DFT results

optB88-vdW//rev-vdW-DF2 run on cleavage of CH3NH* into CH3N* and H* on Al/Cu-terminated η2-CuAl(001) (setting with b shortest and a longest) (remark: not checked against measurements) finished: energy of reaction with all species adsorbed separately = 0.56 eV
ωB97M-V//ωB97X-D3(BJ) run on oxidative addition reaction Mo(C6H6)(CO)2 + CH4 → MoH(C6H6)(CH3)(CO)2 in the gas phase (remark: this method missed its lab check on transition metals' reaction enthalpies; the path may end in a higher isomer of the product) finished: enthalpy change of the reaction at 298 K = -16.0 kJ mol⁻¹, ΔG_rxn (100 °C, 1 bar) = 35.2 kJ mol⁻¹, ΔG_rxn (200 °C, 1 bar) = 48.8 kJ mol⁻¹, ΔG_rxn (300 °C, 1 bar) = 62.1 kJ mol⁻¹, ΔG_rxn (400 °C, 1 bar) = 75.2 kJ mol⁻¹
PBEsol ΔSCF on r2SCAN+rVV10 geometries run on H/Ru(0001) (1 ML, fcc hollow), C atom (in C16H40N4Ta, which has no bond to the surface; bonded to 3 H and C; one of 9 alike) of reacted Ta(NtBu)(NEt2)3 (turned into C16H40N4Ta (with H from the slab, with no bond to the surface)), coverage 0.63 per nm² (remark: its lab check passed, but had no case like this; other products may be lower; the hole is probably overscreened in this small cell) finished: C 1s BE (vs. E_F, one-point calibration to experiment) = 285.37 eV
PBEsol on HSE06 geometries run on hafnium oxide (Pca21), titanium atom occupying a hafnium lattice site complexed with interstitial hydrogen (Ti_Hf–H_i), charge 0, spin 1/2, about C1 symmetry, nucleus: Ti with 7 O at 2.08 to 2.34 Å and 1 H at 2.30 Å, part of the defect and with the most spin (remark: transition-metal guests' couplings missed their lab check; much of the isotropic part may be the PAW potential's error; the electron may be partly the host's own; the orbital term is left out, and may be large) finished: A_iso(⁴⁷Ti) = 35.2 MHz